Simulation summary

- amorphous InGaZnO<sub>4</sub> with a low mass density of 4.75 g cm⁻³, O atom (bonded to 3 In and 1 Zn; 3.76 Å from the defect) at an O vacancy (charge +2; the missing O was bonded to 1 In and 2 Ga; nearest metals Ga at 1.9 Å, Ga at 2.0 Å, In at 2.4 Å, Ga at 3.3 Å and Ga at 3.5 Å): HSE06 on r2SCAN geometries (remark: such values missed their lab check; a learned potential made the glass) ¹⁷O C_Q 3.03 MHz